{"compound": "polar orthorhombic (Pca21) ZrO2 with Y on 3.12% of the cation sites and F on 1.56% of the anion sites", "system": "stress-free, one quasi-random Zr31YO63F cell, single domain, axis 1 the long one and 3 along the polarization as counted from fluorite", "method": "DFT-r2SCAN", "remark": "not checked against measurements", "piezoelectric charge coefficient (d33) [pm/V]": -1.8, "piezoelectric charge coefficient (d31) [pm/V]": -3.7, "piezoelectric charge coefficient (d32) [pm/V]": -2.9, "piezoelectric charge coefficient (d15) [pm/V]": -3.7, "piezoelectric charge coefficient (d24) [pm/V]": 8.5, "effective piezoelectric coefficient d33,f of a clamped film along c [pm/V]": -3.82}
{"compound": "wurtzite GaN", "space_group": "P63mc, hexagonal", "system": "interstitial molybdenum, net spin 0 μB at charge +4 and 1 μB at charge +3, in a metastable form at charge +3", "method": "DFT-r2SCAN", "remark": "a lower electronic state was found; such barriers missed their lab check, and real ones can be far lower", "Marcus barrier height for electron trapping at the defect with charge +4 [eV]": 0.26, "classical thermal barrier for hole capture from the 1D configuration-coordinate model, starting charge state +3 [eV]": 0.05, "Marcus barrier for hole capture in charge state +3 [eV]": 0.04}
{"compound": "a-InGaZnO4 model prepared by cooling at 270 K/ps", "system": "O atom (bonded to 1 In and 2 Ga; 3.01 Å from the defect) at an O vacancy holding one H (charge +1; as H on metal; the missing O was bonded to 2 In and 2 Zn; nearest metals Zn at 1.7 Å, Zn at 2.0 Å, In at 2.1 Å, In at 3.0 Å and In at 3.5 Å)", "method": "DFT-r2SCAN", "remark": "not checked against measurements; a learned potential made the glass; without the cell's charged background, about 0.2 eV higher per unit of positive charge; with the core hole its sign may differ", "O 1s BE shift (initial state only) vs. mean O BE of the defect-free film [eV]": -0.14, "ΔE_B(O 1s, initial state) with respect to the same site in the defect-free cell [eV]": 0.09}
{"compound": "Pt(111)/amorphous ZrO2/Pt(111) stack", "system": "Zr atom (bonded to 6 O at 2.00 to 2.27 Å; 3.9 Å into the amorphous ZrO2 from the electrode's outer plane) in a stack", "method": "LAK ΔSCF on r2SCAN geometries", "remark": "atoms' shifts narrowly missed their lab check; one small model of the interface; the oxide's binding energies are probably too high", "shift in Zr 3d core-electron binding energy (CEBE) on going from ZrF4 gas (vacuum-level zero) to the solid (Fermi-level zero) [eV]": -9.51}
{"compound": "diamond cubic Si", "space_group": "Fd-3m, cubic", "system": "aluminum–fluorine defect pair (Al_Si–F_i), in its lowest form at each charge", "method": "DFT-HSE06", "lowest eigenvalue of the elastic dipole tensor in charge state 0 (positive for lattice expansion) [eV]": 7.7, "intermediate principal elastic dipole component, charge 0 (sign convention: positive = expansive) [eV]": 7.7, "largest eigenvalue of the defect force-dipole tensor at charge 0 (positive when the defect expands the lattice) [eV]": 16.7}
{"compound": "hexagonal Ru", "space_group": "P63/mmc, hexagonal", "system": "(1 1 -2 11) free surface, unreconstructed, vicinal to (0001)", "method": "RPBE on rescaled PBEsol geometries", "remark": "not checked against measurements", "work function φ [eV]": 4.4}
{"compound": "monoclinic HfO2", "system": "interstitial carbon, in its lowest form at each charge", "method": "DFT-HSE06", "remark": "not checked against measurements", "(+/2+) double donor level above the valence band [eV]": 3.57, "pressure coefficient of ε(+2/+1) − E_V [meV/GPa]": -13, "d(E_C − E_T)/dp, +2/+1 level [meV/GPa]": 14}
{"compound": "clean (110) surface of GaAs", "system": "Cl atom (bonded to Ga of the surface) of reacted HCl (split into Cl (on Ga) and H (on As)), coverage 0.74 per nm²", "method": "r2SCAN ΔSCF on r2SCAN+rVV10 geometries", "remark": "its lab check passed, but had no case like this; other products may be lower", "Cl 2p3/2 core-electron binding energy (CEBE) from the adsorbate-free substrate's vacuum level on a scale anchored to one measured line [eV]": 202.64}
{"compound": "Ir(111) with a quarter monolayer of O adsorbed at fcc hollows in a (2×2) pattern", "system": "C atom (in C5MoO5; bonded to O, and to O and Ir of the surface) of reacted Mo(CO)6 (split into C5MoO5 (on Ir and O) and CO (on Ir)), coverage 0.98 per nm²", "method": "PBEsol ΔSCF on r2SCAN+rVV10 geometries", "remark": "not checked against measurements; other products may be lower", "chemical shift ΔE_b of the C 1s photoelectron line after adding the work function of the surface without adsorbates, taking C attached to O and Mo in gas-phase Mo hexacarbonyl as zero [eV]": -0.90}
{"compound": "amorphous In-Ga-Zn oxide (In:Ga:Zn = 1:1:2)", "system": "O atom (bonded to 2 Ga and 1 Zn; 2.99 Å from the defect) at interstitial H (charge +1; as a hydroxyl; nearest metals Zn at 2.3 Å, Ga at 2.4 Å, Ga at 2.7 Å, Zn at 2.9 Å and Zn at 3.1 Å)", "method": "HSE06 on r2SCAN geometries", "remark": "such values missed their lab check; a learned potential made the glass; includes a lasting rearrangement of the glass", "electric quadrupole coupling constant C_Q of the O-17 nucleus [MHz]": 4.97}
{"compound": "gaseous ReF2⁺", "system": "quintet, cation of: rhenium difluoride", "method": "ωB97M-V//ωB97X-D3(BJ)", "spin-state splitting E_triplet − E_quintet (no ZPE) [eV]": 0.50}
{"compound": "Gd-doped polar orthorhombic HfO2 (Pca2₁) with Gd on 6.25% of cation sites and charge-compensating vacancies on 1.56% of O sites", "system": "(001) film at -3% biaxial strain, one quasi-random Hf30Gd2O63 cell, single domain, axis 1 the long one and 3 along the polarization as counted from fluorite", "method": "r2SCAN+rVV10", "remark": "not checked against measurements", "elastic stiffness constant C11 [GPa]": 469, "elastic stiffness constant C22 [GPa]": 393, "elastic stiffness constant C33 [GPa]": 433, "elastic stiffness constant C23 [GPa]": 156, "elastic stiffness constant C13 [GPa]": 153, "elastic stiffness constant C12 [GPa]": 215}
{"compound": "orthorhombic Si2Ti", "space_group": "Fddd, orthorhombic", "system": "unsupported (001) film with a thickness of 1.49 nm, made, with a the shortest axis and c the longest, 7 atomic layers", "method": "RPBE on rescaled r2SCAN geometries", "remark": "this method missed its lab check on elements' work functions", "electron work function [eV]": 3.54}
{"compound": "bare TiN(100) slab", "system": "pyridine adsorbed, 1.16 nm² cell", "method": "r2SCAN+rVV10", "change in the cell's dipole moment on adsorption (positive if its positive end points outward) [e Å]": -0.31, "Φ(with adsorbate) − Φ(without adsorbate) [eV]": 0.45, "zero-point vibrational energy correction to E_ads [eV]": -0.04, "ΔS_ads (harmonic, 250 °C, 1 bar) [J/(mol K)]": -192}
{"compound": "zinc-blende InP", "space_group": "F-43m", "system": "vacancy of In, charge 0, spin 1/2, about Cs symmetry, nucleus: P with 4 In at 2.54 to 2.60 Å, 2.6 Å from the atom with the most spin, mean of 2 alike", "method": "DFT-HSE06", "remark": "a lower, rearranged state exists; the state is in doubt", "Voronoi spin population of the atom [electrons]": 0.063, "spin-up minus spin-down s occupation in the atom's PAW sphere [electrons]": 0.008, "PAW-sphere p spin population of the atom [electrons]": 0.025, "d-projected spin magnetization within the atom's PAW sphere [electrons]": 0.002}
{"compound": "8-formula-unit SrTiO3 perovskite supercell with 4 Ba substituted for Sr", "system": "one quasi-random cell, (001) film at -2% biaxial strain, space group P42mc", "method": "r2SCAN+rVV10", "remark": "not checked against measurements; for one orientation of the dopants", "strain energy relative to the unstrained cell [meV per formula unit]": 31.1, "average in-plane stress (tensile positive) [GPa]": -5.0}